Calculations on Ta2NbRu2Cu (P4mm, #99) with r²SCAN yield a length of lattice vector a of 3.046 Å, a unit-cell parameter c of 10.07 Å, a density of 12.80 g/cm³, an average nearest-neighbor distance of 2.694 Å and a smallest interatomic separation of 2.652 Å.
Calculations on the point defect Ge_C^0 (site 2 of 3) in Ge4Si5C3 (P3m1, #156) (calculated in a cell of 36 atoms) with SCAN yield an electronic DOS in a window of about ±0.4 eV centered on the Fermi energy of 0.142 states/eV per atom.
With PBEsol, we obtain for the point defect Ag_Ti in titanium disilicide (P3212, #153) (1 of 9 replaced) an electronic DOS in a window of about ±0.4 eV centered on the Fermi energy of 0.380 states/eV per atom.
Calculations on the point defect Au_Zn (site 1 of 2) in zinc diarsenide (P21/c, #14) (1 of 16 replaced) with N12 (remark: doubtful: it includes the strain energy of another functional's geometry) yield a substitution energy of 0.86 eV.
Calculations on a (11-20) slab of BaSrCuGe (R3m, #160) (8.6 Å thick film) with optB88-vdW yield an electronic DOS in a window of about ±0.2 eV centered on the Fermi energy of 0.736 states/eV per atom.
With PBEsol, we obtain for a neutral As vacancy (site 6 of 6) in In2Ga5As6Sb (Imm2) (28-atom cell, from the pure elements) an E_form of 2.51 eV.
With r2SCAN+SOC, we obtain for a (1 1 0) slab of W2Rh3Zn (P4/mmm, #123) (5.9 Å thick film) an electron work function of 4.72 eV.
Calculations on a neutral As-on-Ge antisite in Y6Ge2As3Se (P-1) (36-atom cell) with LDA yield an electronic DOS in a window of about ±0.4 eV centered on the Fermi energy of 0.327 states/eV per atom.
With v2-sregTM, we obtain for the point defect V_Zn^0 in CuZn2Al (I4/mmm, #139) (calculated in a cell of 36 atoms) an electronic DOS in a window of about ±0.4 eV centered on the Fermi energy of 0.340 states/eV per atom.
Calculations on MgHf12In3 (P4/mmm) with vdW-DF3-opt1 yield an electronic DOS in a window of about ±0.4 eV centered on the Fermi energy of 0.869 states/eV per atom.
With r²SCAN, we obtain for vanadium incorporated on the Fe sublattice in ε-iron monosilicide (1 of 16 replaced) (remark: doubtful: the moment doesn't fit the electron count, so bands are partly filled on this k-mesh) a net μ_spin per cell of 17.68 μ_B and a max. atomic spin moment ms of 1.547 μ_B.
With PBEsol, we obtain for the point defect V_Fr^0 (next to 6 Br) in ordered FrCl0.25Br0.75 (Pm-3m, #221) (32-site supercell, all Δμ = 0 relative to the elemental phases) an E_form of 4.64 eV.
Calculations on the point defect Se_P (site 1 of 6) in Ga7P6As (Cm, #8) (1 of 12 replaced) with LDA (remark: doubtful: it includes the strain energy of another functional's geometry) yield a substitution energy of 0.62 eV.
Calculations on a (0 1 0) slab of CoPTe (Pca21, #29) (17.4 Å thick film) with r²SCAN yield an average nearest-neighbor distance of 2.336 Å, an extent of the slab's atomic coordinates along the surface normal of 16.15 Å and a smallest interatomic separation of 2.194 Å.
With HSE06, we obtain for the point defect Ga_Al in Ti3Mo3PtAl (R3, #146) (1 of 4 replaced) a substitution energy of -0.06 eV.
With SOGGA, we obtain for a (001) film of TiIn (~10 Å slab cut parallel to {10-10} of the hexagonal parent structure, with Cd occupying the outermost In sites) an electronic DOS in a window of about ±0.2 eV centered on the Fermi energy of 1.052 states/eV per atom, a spin polarization ratio near the Fermi energy of 9.42 % and a max. atomic spin moment ms of 1.111 μ_B.
Calculations on a (11-20) slab of Co3Pt2NiSi3 (P3m1, #156) (7.6 Å thick film) with r²SCAN yield a total magnetic moment per atom of 0.25 μB per atom.
Calculations on a (1 0 0) slab of SrGaSb (Pnma, #62) (12.1 Å thick film) with PBEsol yield an electron work function of 3.99 eV.
With HSE06, we obtain for AgSbS2 (Pnma) a density of 5.090 g/cm³, an average nearest-neighbor distance of 2.489 Å, a length of lattice vector a of 6.294 Å, a length of lattice vector b of 3.883 Å, a unit-cell parameter c of 15.68 Å and an average distance between Ag and its 4 nearest neighbours of 2.586 Å. Measurements on AgSbS2 (miargyrite, C2/c) find a density of 5.25 g/cm³.
With r²SCAN, we obtain for the point defect Ni_Cu in Cu2CrGaO4 (C2/m, #12) (1 of 8 replaced) a net μ_spin per cell of 1 μ_B and a max. atomic spin moment ms of 2.555 μ_B.
With r²SCAN, we obtain for the (010) surface of MgCu2SiSSe3 (Cm) (4.0 Å film) a calculated bandgap energy of 2.49 eV.
With PBEsol, we obtain for the point defect Sr_Y in Y2ZrRh3 (P-3m1, #164) (1 of 12 replaced) an electronic DOS in a window of about ±0.4 eV centered on the Fermi energy of 0.596 states/eV per atom.
Calculations on In4AlAs2Sb3 (Imm2, #44) with PBEsol yield a Debye temperature from elastic constants of 222.3 K.
With PBEsol+D3(BJ), we obtain for CuAgTlAlS4 (I-4, #82) (remark: doubtful: it includes the strain energy of another functional's geometry) a ΔE_mix vs. I-4 Ag2TlAlS4 and I-4 Cu2TlAlS4 of -4.098 meV atom⁻¹.